r2SCAN+rVV10 run on α-cristobalite SiO2(101) slab bearing 4.9 single silanols (≡Si-OH) per square nanometer of surface, band of the O-H stretch of weakly hydrogen-bonded OH bonded to Si (the higher in wavenumber of 2 such; 2 modes per cell) at the reacting site before the step O-H* + SiMe2(NMe2)2 → O-SiMe2(NMe2)* + HNMe2, 1.6 nm² cell (remark: such values missed their lab check in r2SCAN+rVV10; rough for a hydrogen-bonded group) finished: ν_anh (Morse estimate) = 3582 cm^-1